First-principles data

[r2SCAN] monoclinic InGe₃C₃N [Pm]: net spin moment = 0.00 μ_B/atom